First-principles data

* aqueous cleavage of the Si-O bond of Si(OH)2-O in the ring Si(OH)2O(Si(OH)2O)2 (a cluster model of strained SiO2) by H3PO4, extra explicit waters: 3, etchant: 1 M, mechanism: associative: LC-ωPBE-D3(BJ)/SMD//B3LYP-D4 (remark: this method missed its lab check) Gibbs energy of the reactant complex relative to the separated reactants (25 °C) 4.0 kJ/mol, Gibbs energy of the first transition state relative to the separated reactants (Si-O forms and H transfer, 25 °C) 70.7 kJ/mol, Gibbs energy of the intermediate relative to the separated reactants (adduct, 25 °C) 47.5 kJ/mol, Gibbs energy of the second transition state relative to the separated reactants (Si-O breaks and 3 H transfers, 25 °C) 69.5 kJ/mol, Gibbs energy of the product complex relative to the separated reactants (25 °C) 23.8 kJ/mol